DFT results

[ωB97M-V/SMD//B3LYP-D4] the aqueous cleavage of the Si-O bond of SiH3-OH by HF, 3 further explicit waters, etchant at 1 mol/L, associative path (remark: this method missed its lab check): Gibbs energy of activation at 25 °C taken as the largest increase from the reactants or any preceding minimum = 54.6 kJ/mol, per-bond log10 TST rate (rate in s⁻¹) for 1 M etchant at T = 25 °C = 3.2, log10 of the dilute-limit bimolecular TST rate constant per bond in M⁻¹ s⁻¹ at 25 °C = 3.2
[r2SCAN with HSE06 band edges] α-Al2O3 (space group R-3c), interstitial Fe (remark: a lower state may be missing; a further charge may be stable): lowest charge state that is stable = -2 e
[r2SCAN] oxygen vacancy (V_O) close to the interface between amorphous ZrO2 and amorphous SiO2, 5.6 Å inside amorphous ZrO2 from interface 1, site with 3 bonds to Zr, EF set at EV of amorphous ZrO2, exchange with O2 molecules (remark: one site in one model; not checked against measurements): formation energy for a defect charge of +1 = 2.54 eV, formation energy for a defect charge of 0 = 6.27 eV
[PBEsol on HSE06 geometries] wurtzite GaN (space group P63mc), Fe on Ga's site next to a vacancy of N, charge +2, spin 2, about Cs symmetry, nucleus: Ga with 4 N at 1.92 to 1.95 Å, 3.24 Å from the atom with the most spin (remark: the isotropic part lacks core polarization): ⁶⁹Ga isotropic hyperfine coupling = 19.2 MHz, Ga-69 dipolar hyperfine constant A_dip (A∥ = A_iso + 2A_dip) = 1.79 MHz
[LDA] rock salt GaN with Ca on 8.33% of the cation sites and Ge on 8.33% of the cation sites, stress-free, one quasi-random Ga40Ca4Ge4N48 cell (remark: the same calculation in r2SCAN+rVV10 missed its lab check): energy relative to the wurtzite phase = 670.9 meV per formula unit
[r2SCAN] beta-ZrNiH (space group #63), DFT-r2SCAN optimised structure, a0 < c0 < b0: Sharvin conductance per unit area through the (001) plane = 0.777 ×10¹⁵ S/m², Sharvin conductance per unit area through the (100) plane = 0.905 ×10¹⁵ S/m², Sharvin conductance per unit area through the (010) plane = 0.364 ×10¹⁵ S/m², Sharvin conductance per unit area through the (110) plane = 0.869 ×10¹⁵ S/m², Sharvin conductance per unit area through the (101) plane = 0.855 ×10¹⁵ S/m², Sharvin conductance per unit area through the (011) plane = 0.740 ×10¹⁵ S/m²
[RPBE] MeOH adsorbed on bare β-Mo2N(001), undissociated, 0.69 molecules/nm² (remark: the same calculation in r2SCAN+rVV10 missed its lab check; the surface is metastable, as it has a lower form): E_ads (negative for stable adsorption) = -0.35 eV
[binary-encounter-Bethe (BEB) theory on Hartree-Fock orbitals with an ωB97M-V threshold] gaseous MgF(OH), name: fluoro(hydroxo)magnesium (remark: not checked against measurements): total electron impact ionisation cross-section at 100 eV = 5.26 Å², total electron impact ionisation cross-section at 200 eV = 4.49 Å², total electron impact ionisation cross-section at 500 eV = 2.81 Å², total electron impact ionisation cross-section at 1000 eV = 1.75 Å²
[optB88-vdW//rev-vdW-DF2] transfer of one chlorine atom from adsorbed Al(N(CH3)2)Cl2 to the Al/Sc-terminated Al3Sc(111) surface leaving adsorbed Al(N(CH3)2)Cl (remark: this method puts whole depositions too far uphill): ΔE of reaction with adsorbates at infinite separation = -0.01 eV
[r2SCAN+rVV10] Sn-doped monoclinic HfO2 (P21/c) with 6.25% of cation sites substituted, zero pressure, one Hf30Sn2O64 SQS: β = 99.1 deg, V per cation = 34.28 Å^3
[PBEsol] single Mo adatom on a pseudomorphic Pd overlayer two atomic layers thick on Mo(110) (remark: the same calculation in r2SCAN+rVV10 missed its lab check on metal adatoms; a lower site may have been missed; the adatom is metastable, as it's lower once it enters or rearranges the surface; the adatom is partly embedded, or the surface buckles under it; the added element's arrangement is assumed): energy of adsorption from the free atom (negative for stable adsorption) = -5.159 eV
[rev-vdW-DF2] decomposition of the NO adsorbate to N and O adatoms on silicon-terminated tetragonal MoSi2(112) (remark: the surface itself rearranges): N–O distance in the transition state, breaking bond = 1.78 Å, transition-state imaginary-mode wavenumber with immobile slab atoms, sign dropped = 394 1/cm, q_ads(TS), net Bader charge = -2.56 e, zero-point energy correction to the forward activation energy = -0.04 eV
[HSE06 on r2SCAN geometries] zinc telluride (space group #216), lithium on a zinc site at a coherent twin boundary (CTB) on (111), rotational twin, defect charge q = -1 (remark: not checked against measurements): dopant segregation energy at the site closest to the fault plane, taken from the side of the polar fault with the lower dopant energy, negative values meaning segregation is favored = 0.002 eV
[rev-vdW-DF2 on r2SCAN+rVV10 geometries] a-SiCN:H (39 at.% H, Si36N22C28H54), reaction Si-CH3 + H2O → Si-OH + CH4 of one molecule with one Si-CH3 bond, 1.87 Å bond selected for a low-energy activated complex, first shell of 2 N and 2 C for the attacked Si, 3 H and 1 Si for the leaving C, Si–C–neighbor angles 109°, 110°, 114° (remark: barely checked against measurements; the glass is a bond-switching model; probably about 0.2 eV too low, to judge by coupled cluster on molecules): barrier height ΔE‡ relative to the infinitely separated molecule and glass = 1.30 eV, Ea (from the molecule's lowest state next to the bond) = 1.82 eV
[r2SCAN+rVV10] non-crystalline SiO2 with 4.1 surface OH per nm², reaction O-SiH2(NEt2)* → O-SiH3* + EtN=CHMe (β-hydride elimination; following O-H* + SiH2(NEt2)2 → O-SiH2(NEt2)* + HNEt2; the grafted Si is bonded to one O of the surface), 1.45 nm² supercell (remark: one patch of a glass that a learned potential made): ZPVE correction to the activation barrier = -0.13 eV, ZPE correction to the reaction energy, with separated products as the final state = -0.24 eV
[harmonic transition-state theory on optB88-vdW//rev-vdW-DF2] SiHI2* dissociation to SiI2* + H* on Si-terminated PtSi(011) (cell axes ordered b < a < c) (remark: the same calculation in rev-vdW-DF2 missed its lab check on barriers): decadic logarithm of the forward rate coefficient in s⁻¹ at 200 °C = 8.2, decadic logarithm of the forward rate coefficient in s⁻¹ at 300 °C = 9.1, decadic logarithm of the forward rate coefficient in s⁻¹ at 400 °C = 9.7, base-10 logarithm of the per-site reverse rate constant in s⁻¹ at 300 °C and unit coverages = 5.8
[ωB97M-V//ωB97X-D3(BJ)] gaseous HOCH2CH2O (remark: not checked against measurements): electron affinity (adiabatic) = 2.18 eV
[r2SCAN on HSE06 geometries] IGZO (space group #10), N interstitial (N(i)), Ga and Zn ordered in rows, charge +1, spin 1, about Cs symmetry, nucleus: O with 1 Zn at 2.00 Å and 3 In at 2.14 to 2.17 Å, 2.84 Å from the atom with the most spin, mean of 2 alike (remark: this charge is never the stable one; in a test radical the isotropic part was over 25% off the all-electron value): ¹⁷O Fermi contact term = -4.28 MHz, anisotropic ¹⁷O hyperfine coupling constant b (A∥ = a + 2b) = -2.26 MHz
[r2SCAN (VASP)] silicon (space group #227), K interstitial at the (111) intrinsic stacking fault, in the q = +1 charge state: Bader charge of K at the lowest-energy site in the fault = 0.6 e, minimum K–Si separation for the most stable site within the fault = 2.696 Å, Bader charge of K far from the fault = 0.5 e, minimum K–Si distance far from the fault plane = 2.586 Å
[a collision-limit estimate on PBE0-D3(BJ)] gas-phase reaction Nb(O)H3 → Nb(O)H2 + H (remark: not checked against measurements): log10 k∞ (s⁻¹), upper bound, 200 °C = -13.3, log10 k∞ (s⁻¹), upper bound, 300 °C = -8.0, log10 k∞ (s⁻¹), upper bound, 400 °C = -4.2
[PBEsol ΔSCF on r2SCAN+rVV10 geometries] bare TiN(100), F atom (in C4F6; bonded to C, and to Ti of the surface; one of 2 alike) of reacted octafluorocyclobutane (split into C4F6 (on Ti) and 2 × F (on Ti)), coverage 0.86 per nm² (remark: its lab check passed, but had no case like this; other products may be lower): F 1s binding energy (referenced to the Fermi level, calibrated to one measured line) = 688.35 eV
[r2SCAN] ullmannite-type PdSbTe, DFT-r2SCAN optimised crystal structure: Sharvin conductance per unit area through the (001) plane = 0.390 ×10¹⁵ S/m², Sharvin conductance per unit area through the (110) plane = 0.354 ×10¹⁵ S/m², Sharvin conductance per unit area through the (111) plane = 0.361 ×10¹⁵ S/m²
[HSE06] B_Se in free-standing monolayer 1T-PtSe2 (remark: such sites, shapes and spins missed their lab check): overall spin moment when the charge is -1 = 0.0 μ_B, shortest B–Pt bond length, charge state -1 = 2.08 Å, Bader charge on B (q = -1) = 0.73 e
[transition-state theory on ωB97M-V//r2SCAN+rVV10] amorphous HfO2 with 6.7 OH per nm², reaction O-H* + Hf(NMe2)4 → O-Hf(NMe2)3* + HNMe2 (Hf(NMe2)4 = tetrakis(dimethylamido)hafnium) at a full inhibitor layer of trichloro(propyl)silane (bound by Si(nPr)Cl3 + H* → SiC3H7Cl2* + HCl; 2.5 per nm²), 1.19 nm² cell, gas at 10 Pa (remark: not checked against measurements; a higher saddle may lie on the way; a surface atom is drawn up, over an unknown barrier; an unconfirmed saddle; one patch of a glass that a learned potential made; other bonds change too; with estimated vibrations): log10 kr (reverse reaction, kr in s⁻¹) at 250 °C = -3.2